Calculated properties

formula	case	method	remark	Co 2p3/2 binding energy shift relative to the substrate peak [eV]	initial-state contribution to the Co 2p3/2 core-level shift relative to the substrate peak [eV]	Co 2p3/2 final-state shift vs. the substrate line [eV]
bare (0001)-oriented cobalt surface	surface Co atom (bonded to 9 Co, and to N of the adsorbate; 0.1 Å above the adsorbate-free surface's top heavy atom) beside the adsorbed product of the step NH3 → NH2* + H* (NH3 dissociates at a bond to H), coverage 1.19 per nm²	r2SCAN ΔSCF on r2SCAN+rVV10 geometries	the product may have lower forms; about the mean of a spin-split line	0.03	-0.02	0.05